At the GGA-PBEsol level, NbTaMg4N6 (Cm, #8) shows a computed direct band gap of 2.927 eV.
According to B1WC, Ag2SnPbBr6 (Cm) (+2% biaxial strain in the (001) plane) has a computed direct band gap of 3.676 eV.
At the HSE level, GeClBr (Pnma, #62) shows a computed direct band gap of 3.645 eV.
According to HSE06+D3(BJ), SnHf2S2Se4 (P3m1, #156) ((0001) in-plane biaxial strain of -1.5%) has a computed direct band gap of 1.850 eV, an elastic strain energy of 5.607 meV/atom and a direction-averaged in-plane stress σ_ip (positive for tension) of -2.597 GPa.